gallium aluminum antimonide (Ga2AlSb3) (space group I-4m2), (001) surface, outermost layer half a plane of Ga, subsurface Sb and Al, from the bulk band edges by HSE06 → electron affinity χ 3.54 eV
cubic Ag3PO4 by r2SCAN → E_hull 12 meV atom⁻¹, cohesive energy E_c 4.14 eV atom⁻¹, ρ 6.37 g/cm³ [measured: density 6.37 g/cm³]